compound, symmetry, theory, average distance d_avg from Ca to the 5 nearest atoms [angstrom], average distance d_avg from Sr to the 5 nearest atoms [angstrom]
monoclinic SrCaMnBiO6, #8, r2SCAN meta-GGA, 2.432, 2.559